Simulation summary

Q: What does r²SCAN+SOC give for ordered Zr0.25Ti0.75Si in Pm?
A: The DOS near E_F (about ±0.2 eV) is 0.278 states/eV per atom.